Simulation summary

| Crystal | Symmetry | System | Functional | Remark | Magnetic moment [μB per atom] | lab value |
|---|---|---|---|---|---|---|
| CoFO$_3$Se | P2$_1$/c | - | r2SCAN meta-GGA | - | 0.00 | - |
| Cu$_2$F$_7$LiV | C2/c | - | r2SCAN meta-GGA | - | 0.21 | - |
| Co$_4$NiSi$_4$V$_3$ | Pm | biaxial ε$_∥$ = -2.4%, (001) plane | WC | - | 0.13 | - |
| LaVO3 | Pm-3m | - | DFT (PBEsol) | doubtful | 0.12 | - |
| Cu$_4$Li$_3$NbO$_8$ | C2/m | uniaxial strain ∥ [001]: -2.4% | DFT (PBEsol) | - | 0.13 | - |
| Cu$_2$O$_7$Ta$_2$ | C2 | - | DFT (PBE) | - | 0.00 | - |
| AuGaNi$_2$Sr | P4/nmm | - | DFT (PBE) | - | 0.00 | - |
| CoNi2Fe2 | I4/mmm | on the lattice of CoNi2Al2 | DFT (PBE) | - | 1.72 | - |
| BrLiNV | P-6m2 | under 4 GPa | r2SCAN meta-GGA | - | 0.25 | - |
| GeMnN$_2$ | P3m1 | biaxial ε$_∥$ = +2%, (0001) plane | LAK | not the ground state | 1.19 | - |
| Co$_3$Ge$_3$MnPb | R3 | lattice fixed to that of MnCo$_3$PbSi$_3$ | DFT (PBEsol) | - | 0.26 | - |
| MnSiY | P4/nmm | - | DFT (PBEsol) | - | 0.62 | - |
| ReMo2S6 | P3m1 | +3% biaxial strain in the (0001) plane | PBE+D3(BJ) | - | 0.05 | - |
| CrCuO$_5$S | C2/m | - | r2SCAN meta-GGA | - | 0.38 | - |
| C$_2$CoMnO$_6$ | R-3 | biaxial ε$_∥$ = -2.25%, (0001) plane | AM05 | - | 0.20 | - |
| B$_8$FeV$_{11}$ | P2/m | - | DFT (PBE) | - | 0.07 | - |
| Cr$_8$FeO$_{16}$Zn$_3$ | Pmm2 | - | PBE+U | - | 0.14 | - |
| Co3LaB | Pm-3m | - | r2SCAN meta-GGA | - | 0.18 | - |
| CuNi$_3$ | I4/mmm | - | DFT (PBEsol) | - | 0.40 | - |
| Co$_3$Fe$_4$Pt | P4/mmm | lattice fixed to that of Fe$_4$Co$_3$Ni | DFT-LDA | - | 2.00 | - |
| O$_4$RuTi | Cmmm | - | revPBE | - | 0.20 | - |
| Co$_3$Se$_2$Sn$_2$ | R-3m | lattice fixed to that of Co$_3$Sn$_2$S$_2$ | DFT (PBEsol) | - | 0.09 | - |
| CrFeO$_6$Te | P4$_2$nm | - | r2SCAN meta-GGA | - | 0.22 | - |
| CoPd$_3$ | P6$_3$/mmc | - | DFT (PBEsol) | - | 0.78 | CoPd3 (phase not stated): saturation moment per atom 0.84 μB |